Calculated properties

Pt2NiAg (11-20) surface [R-3m, rhombohedral], 4.1 Å thick film by PBEsol => electron work function 4.87 eV
Sc4SiSe3 (100) surface [I4/mmm, tetragonal], 13.5 Å thick film by HSE06 => electron work function 3.13 eV
Sc5CoAg4 [P4/mmm], (110) surface, 4.6 Å film by LDA => electron work function 3.14 eV
Y5HfN6 [C2/m], (010) surface, 15.2 Å film by r2SCAN+D3(BJ)-ATM => electron work function 2.55 eV
BaMgCuAs2 (100) surface [I-4m2, tetragonal], 4.2 Å thick film by WC => electron work function 3.79 eV
BaSn3 (0001) surface [P63/mmc, hexagonal], 5.4 Å thick film by r²SCAN => electron work function 2.87 eV
Rh2InSn (100) surface [I4/mmm, tetragonal], 4.4 Å thick film by WC => electron work function 4.39 eV
AuCuIn (001) surface [I4/mmm, tetragonal], 13.6 Å thick film by rMS-RPBEl => electron work function 4.15 eV